Task: estimate the r2SCAN+rVV10 result for Pb4OSe3 (Pm-3m).
Answer: magnetic moment 0.00 μB per atom

Q: What does DFT (r2SCAN) give for BaNi<sub>2</sub>O<sub>2</sub> (barium nickel oxide) (I4<sub>1</sub>/amd, No. 141)?
A: The magnetic moment is 0.40 μB per atom.

Task: estimate the DFT (r2SCAN) result for westerveldite (FeAs).
Answer: magnetic moment 0.00 μB per atom

Task: estimate the DFT (r2SCAN) result for Y4Sc5Zr2Rh9B16 (P6/mmm).
Answer: magnetic moment 0.00 μB per atom